We ran r²SCAN+rVV10 on the reaction SiH4(g) + H* → SiH3* + H2(g) (exchange with a surface group; the molecule's Si atom gives one of its own H atoms to the leaving group, and takes the surface's) at a surface Si atom on H-covered Si(001)-2×1, strained by −1.5% in its plane (2.29 nm² cell) and found that its new Si-Si bond length in the product is 2.34 angstrom and its formed Si-H bond length in the final state (FS) is 1.49 angstrom.

When the reaction Si2H6(g) → SiH3* + SiH3* (dissociative adsorption) at the two atoms of one dimer (bare Si and bare Si) on Si(001)-(2×1) with H on the surrounding sites and one C atom in the nearest non-bonded equivalent top-layer site (surface cell area 2.36 nm²) is calculated with r²SCAN+rVV10, the smaller of the two new Si–Si bond distances in the product structure is 2.34 angstrom and the d_Si–Si in the final state (FS), longer of two bonds formed is 2.35 angstrom.

When the reaction Si-H* + SiMe3(NMe2) → Si-SiMe3* + HNMe2 (SiMe3(NMe2) = (dimethylamino)trimethylsilane) on hydrogen-passivated Si0.5Ge0.5(100)-(2×1) surface with a single H on every dimer atom (1.22 nm² surface unit cell) is calculated with r²SCAN+rVV10 (remark: one random arrangement of the alloy), the length of the new Si-Si bond in the product is 2.36 Å.

When the reaction Si2H6(g) → Si2H5* + H* (dissociative adsorption) at the two atoms of one dimer (bare Si and bare Si) on clean Si(001)-2×1 with one Sb atom just underneath the site (surface cell area 2.36 nm²) is calculated with r²SCAN+rVV10, the new Si-Si bond length in the product is 2.34 angstrom and the formed H-Si bond length in the final state (FS) is 1.49 angstrom.